{"compound": "Ga3Al2N3As2", "space_group": "Cm", "method": "PBEsol", "heat of formation [eV atom⁻¹]": -0.46}
{"compound": "Cu2NiPd", "space_group": "R-3m, No. 166", "method": "SevenNet-l3i5 (machine-learned potential)", "G_VRH [GPa]": 53.25, "aggregate Young's modulus Y (VRH) [GPa]": 145.6, "C11 [GPa]": 281.3, "C12 [GPa]": 142.1, "C13 [GPa]": 133.7, "C33 [GPa]": 266.6}
{"compound": "CoRuCaAs2 (100)", "space_group": "I-4m2, No. 119", "system": "4.0 Å film", "method": "PBEsol", "E_surf [J/m²]": 1.37}
{"compound": "Mg2BN2Br", "space_group": "C2/c", "system": "(010) surface, 9.9 Å film", "method": "r2SCAN", "E_surf [J/m²]": 0.87}
{"compound": "Ga8TeSe5S2", "space_group": "P3m1, No. 156", "system": "neutral S vacancy (site 2 of 2), 48-atom cell, from the pure elements", "method": "r2SCAN+D3(BJ)", "formation energy E_f [eV]": 3.82}
{"compound": "GaIn3P3Sb (010)", "space_group": "Amm2, No. 38", "system": "20.9 Å film", "method": "PET-OMat-S (machine-learned potential)", "E_surf [J/m²]": 0.60}
{"compound": "TiMo2S6", "space_group": "Cm", "system": "sheet, 2 layers", "method": "MS-PBEl", "EA [eV]": 5.92}
{"compound": "Mo2Ta5 (001)", "space_group": "C2/m, No. 12", "system": "14.3 Å film", "method": "r2SCAN+SOC", "work function Φ [eV]": 3.76}
{"compound": "NiNb", "space_group": "Pmma, No. 51", "method": "PBEsol", "cell volume per atom [A^3/atom]": 13.8}
{"compound": "CuCo5Ni5", "space_group": "Cm, No. 8", "method": "PBEsol", "theoretical density [g/cm3]": 9.393, "average nearest-neighbour interatomic distance [angstrom]": 2.427, "length of lattice vector a [angstrom]": 12.52, "lattice parameter b [angstrom]": 3.472, "length of lattice vector c [angstrom]": 5.503, "lattice parameter β (conventional cell) [deg]": 105.5}
{"compound": "η-Fe5Si3", "system": "substitutional Ir on the Fe site (8-fold site), 1 in 20", "method": "r2SCAN", "near-Fermi-level density of states (DOS, window half-width ≈ 0.4 eV) [states/eV per atom]": 0.661, "spin polarization around the Fermi energy [%]": -59.51, "net spin magnetization integrated over the cell [Bohr magnetons]": 36.06, "largest on-site spin moment [Bohr magnetons]": 2.340}
{"compound": "LaZr2Ga2", "space_group": "I4/mmm", "system": "neutral Ga-on-Zr antisite, 25-atom cell", "method": "r2SCAN", "near-Fermi-level density of states (DOS, window half-width ≈ 0.4 eV) [states/eV per atom]": 0.942}
{"compound": "Cu2Li14O9", "space_group": "P-3, No. 147", "method": "N12", "remark": "doubtful: it includes the strain energy of another functional's geometry", "heat of formation [eV atom⁻¹]": -1.49}
{"compound": "Ni4Ir2TiHfGe4", "space_group": "I4mm, No. 107", "method": "optPBE-vdW", "near-Fermi-level density of states (DOS, window half-width ≈ 0.4 eV) [states/eV per atom]": 0.878}
{"compound": "Ag2SrGeS3Se", "space_group": "P1, No. 1", "system": "substitutional As on the S site (site 3 of 3), 1 in 12", "method": "HSE06", "remark": "doubtful: it includes the strain energy of another functional's geometry", "substitution energy E_sub [eV]": 1.89}
{"compound": "Bi2Ge2O7 (110)", "space_group": "C2/m, No. 12", "system": "11.3 Å film", "method": "PBEsol", "E_surf [J/m²]": 0.50}
{"compound": "Fe2Nb", "space_group": "Fd-3m, No. 227", "method": "HSE06", "near-Fermi-level density of states (DOS, window half-width ≈ 0.4 eV) [states/eV per atom]": 0.662, "spin polarization around the Fermi energy [%]": 44.34, "largest on-site spin moment [Bohr magnetons]": 2.834}
{"compound": "Ti6CN2O3", "space_group": "P-1, No. 2", "system": "neutral Ti vacancy (next to 1 C, 2 N and 3 O), 36-atom cell, from the pure elements", "method": "LDA", "remark": "doubtful: it includes the strain energy of another functional's geometry", "formation energy E_f [eV]": 2.62}
{"compound": "Mo2CaSrO8", "space_group": "I-4, No. 82", "method": "r2SCAN", "Θ_D (elastic) [K]": 402.3}
{"compound": "BaAgZn2", "space_group": "R-3m", "system": "(11-20) surface, 9.0 Å film", "method": "rev-vdW-DF2", "work function Φ [eV]": 3.08}
{"compound": "Ti2WCr3", "space_group": "P4/mmm", "method": "PBEsol+SOC", "total magnetic moment per atom [μB per atom]": 0.25}
{"compound": "Al2In3AsSb4 (100)", "space_group": "C2, No. 5", "system": "14.9 Å film", "method": "PBEsol", "E_surf [J/m²]": 0.65}
{"compound": "RuMoNb2", "space_group": "Fm-3m, No. 225", "system": "neutral interstitial N atom, 32-atom cell", "method": "HSE06", "near-Fermi-level density of states (DOS, window half-width ≈ 0.4 eV) [states/eV per atom]": 0.281}
{"compound": "CrP", "space_group": "P-6m2", "method": "HSE06", "near-Fermi-level density of states (DOS, window half-width ≈ 0.4 eV) [states/eV per atom]": 0.317}
{"compound": "Zn2BeMgTe4", "space_group": "P3m1, No. 156", "system": "neutral Be-on-Zn antisite defect (site 1 of 2), 32-atom cell", "method": "DD-PBE0", "theoretical max. energy gap near E_F [eV]": 2.641, "theoretical E_LUMO − E_HOMO [eV]": 2.641}
{"compound": "Pt6Cu5Sb", "space_group": "Immm", "method": "PET-OMat-S (machine-learned potential)", "frequency of the lowest Γ-point optical mode (negative values denote imaginary frequencies) [cm-1]": 61.31}
{"compound": "Sn2La6Te3S", "space_group": "P-1, No. 2", "system": "neutral Sn-on-Te antisite defect (site 1 of 2), 36-atom cell", "method": "PBEsol", "near-Fermi-level density of states (DOS, window half-width ≈ 0.4 eV) [states/eV per atom]": 0.425}
{"compound": "Ag3La5", "space_group": "P4/mmm, No. 123", "system": "substitutional Y on the La site (next to 8 Ag and 6 La), 1 in 20", "method": "HISS", "near-Fermi-level density of states (DOS, window half-width ≈ 0.4 eV) [states/eV per atom]": 0.944}
{"compound": "SnPbLa2O6", "space_group": "R3, No. 146", "method": "PBEsol", "hole effective mass m_h* harmonically averaged over directions [m_e]": 2.122, "G_VRH [GPa]": 34.55, "aggregate Young's modulus Y (VRH) [GPa]": 92.67, "C11 [GPa]": 198.6, "C12 [GPa]": 121.3, "C13 [GPa]": 76.02}
{"compound": "BiInSc4N2 (11-20)", "space_group": "P-6m2, No. 187", "system": "8.2 Å film", "method": "HSE06", "work function Φ [eV]": 3.41}
{"compound": "Ga2Pt9Ta", "space_group": "P4/mmm, No. 123", "system": "substitutional Pb on the Ga site, 1 in 8", "method": "r2SCAN", "length of lattice vector a [angstrom]": 3.952, "length of lattice vector c [angstrom]": 11.83, "average bond length at the dopant site (12 nearest neighbors) [angstrom]": 2.878, "relative change in volume per atom [%]": 1.294}
{"compound": "Cd6S2Se3Te (10-10)", "space_group": "P31m, No. 157", "system": "19.3 Å film", "method": "r2SCAN", "E_surf [J/m²]": 0.36}